Formula & Space group & Theory & Density [g/cm³] & Mean distance to the nearest neighbour [Å] & Lattice constant a [Å] & Lattice constant c [Å] & Mean distance from the Rb site to its 8 nearest neighbours [Å] \\
\hline
ordered RbBa$_{1.5}$Sr$_{1.5}$ & R3m & DFT (PBE) & 2.697 & 4.364 & 7.167 & 35.12 & 4.389 \\